Computed values

Q: What does HSE06 ΔSCF on r2SCAN geometries give for a Ta atom occupying a Si lattice site (Ta(Si)) in β-Si3N4 (charge -1, atom: N with 2 Si at 1.66 to 1.69 Å and 1 Ta at 1.95 Å, 1.9 Å from the defect) (remark: such values missed their lab check; the ground state's spin is unsure)?
A: The core-level N 1s binding-energy shift (relative to the same site in the perfect crystal) is -1.63 eV and the core-level N 1s binding-energy shift (relative to the mean over N's sites in the perfect crystal) is -1.52 eV.

Q: What does HSE06 ΔSCF on r2SCAN geometries give for C on B's site next to C on B's site in BN (space group F-43m) (charge 0, atom: N with 3 B at 1.48 to 1.49 Å, 2.3 Å from the defect) (remark: such values missed their lab check)?
A: The core-level N 1s binding-energy shift (relative to the perfect crystal) is -2.17 eV.